Simulation summary

orthorhombic hafnium(IV) oxide (#29), Al dopant on a Hf site complexed with a Ta dopant on a Hf site (AlHf–TaHf) | HSE (remark: some electrons of Al_Hf–Ta_Hf(-5) may be the host's own; Al_Hf–Ta_Hf(-5) may not be converged) | net spin moment (charge -5) 1 μB
hexagonal lanthanum sesquioxide (#164), N dopant on an O site complexed with an O vacancy defect (NO–VO) | HSE (remark: a level of N_O–v_O may be missing) | net spin moment (charge +4) 1 μB | net spin moment (charge +2) 1 μB | net spin moment (charge +1) 0 μB | net spin moment (charge 0) 1 μB | net spin moment (charge -1) 0 μB | net spin moment (charge -2) 1 μB